First-principles data

Calculations on the lead germanide PbGe$_5$ (P$\bar{4}$m2, no. 115) with HSE06 yield a formation energy of 0.14 eV per atom.
Calculations on ordered Mg$_{0.5}$Hg$_{0.5}$O (Pmmn, no. 59) with SCAN (remark: doubtful: it includes the strain energy of another functional's geometry) yield a formation energy of -1.56 eV per atom.
Calculations on ScRhTe (F-43m) with MACE-MPA-0 (machine-learned potential) yield a formation energy of -1.06 eV per atom.
With MS-PBEl, we obtain for PdGeSe$_4$ (P2/m, no. 10) (remark: doubtful: it includes the strain energy of another functional's geometry) a formation energy of -0.21 eV per atom.
Calculations on TiMoSi2 (Immm) with rev-vdW-DF2 yield a formation energy of -0.30 eV per atom.
Calculations on CaY$_2$Pt$_2$Au intermetallic (I4mm, no. 107) with LDA yield a formation energy of -1.05 eV per atom.
With TM, we obtain for the zirconium copper silicide ZrCuSi (P$\bar{6}$m2, no. 187) (remark: doubtful: it relaxed to a cell whose proportions differ from the given one's by over 8%) a formation energy of -0.71 eV per atom.
With SCAN+rVV10, we obtain for Mg2BeHgTe4 (P-42m) a formation energy of -0.59 eV per atom.
With r²SCAN, we obtain for V2MoRu (Fm-3m) a formation energy of -0.31 eV per atom.
With revTPSS, we obtain for the strontium aluminum silicide SrAlSi (Cmcm, no. 63) (remark: doubtful: it includes the strain energy of another functional's geometry) a formation energy of -0.31 eV per atom.
Calculations on ordered Zr$_{0.5}$Ti$_{0.5}$ZnCuIn (P$\bar{4}$m2, no. 115) with LDA yield a formation energy of -0.11 eV per atom.
Calculations on IrNi$_3$ intermetallic (Pm$\bar{3}$m, no. 221) with BLYP (remark: doubtful: it includes the strain energy of another functional's geometry) yield a formation energy of 0.08 eV per atom.
Calculations on Zn$_2$LaCu intermetallic (F$\bar{4}$3m, no. 216) with vdW-DF2 (remark: doubtful: it includes the strain energy of another functional's geometry) yield a formation energy of -0.22 eV per atom.
With HSE06, we obtain for MnRhPtZn intermetallic (F$\bar{4}$3m, no. 216) a formation energy of -0.70 eV per atom.
With MS0, we obtain for IrRh$_2$Pt intermetallic (I$\bar{4}$m2, no. 119) a formation energy of -0.01 eV per atom.
Calculations on ordered RbIn$_{0.5}$Al$_{0.5}$S$_2$ (P2/m, no. 10) with optPBE-vdW yield a formation energy of -1.15 eV per atom.
Calculations on ordered AlAs$_{0.5}$Sb$_{0.5}$ (P3m1, no. 156) with HSE06 yield a formation energy of -0.41 eV per atom.
Calculations on MoPt2Ni (P4/mmm) with r²SCAN yield a formation energy of -0.22 eV per atom.
Calculations on the hafnium nickel arsenide HfNi$_2$As$_2$ (P$\bar{3}$m1, no. 164) with PET-OMat-S (machine-learned potential) yield a formation energy of -0.55 eV per atom.
With PET-OMat-S (machine-learned potential), we obtain for AlBP$_2$ (P3m1, no. 156) a formation energy of -0.24 eV per atom.
With GAM, we obtain for MgPbP2 (I-42d) a formation energy of 0.17 eV per atom.
Calculations on Ag4Zn2Si2Se3S5 (P1) with rev-vdW-DF2 (remark: doubtful: it includes the strain energy of another functional's geometry) yield a formation energy of -0.48 eV per atom.
Calculations on VPt$_2$Ni$_2$ intermetallic (C2/m, no. 12) with r²SCAN yield a formation energy of -0.33 eV per atom.
Calculations on the yttrium copper zinc silicide Y$_3$CuZn$_3$Si$_2$ (P$\bar{6}$2m, no. 189) with r2SCAN+rVV10 (remark: doubtful: it includes the strain energy of another functional's geometry) yield a formation energy of -0.64 eV per atom.